First-principles data

hexagonal AlFe6Ge (#187) / r2SCAN / unit cell dimension a 5.174 Å / c 4.227 Å
HfTiS2Se2 (C2/m), sheet, 4 layers / rVV10 / DOS within ~0.2 eV of EF 0.099 states/eV per atom
tetragonal AlNi4PPd (#123), Pt atom occupying a Pd lattice site (PtPd), 1 in 4 / SOGGA / DOS within ~0.4 eV of EF 0.302 states/eV per atom
rhombohedral As2GeTe4 (#166), Si atom occupying a Ge lattice site (SiGe), 1 in 4 / r2SCAN / calculated largest energy gap near the Fermi level 0.255 eV / calculated energy gap between occupied and unoccupied states 0.255 eV